DFT results

rutile SnO2 (space group P42/mnm), Tc_Sn, charge +2, spin 1/2, about D2h symmetry, nucleus: O with 1 Tc at 1.89 Å and 2 Sn at 2.21 Å, 1.89 Å from the atom with the most spin, mean of 2 alike by r²SCAN on HSE06 geometries => ¹⁷O NQCC 2.65 MHz, atomic spin population (Voronoi partitioning) -0.022 electrons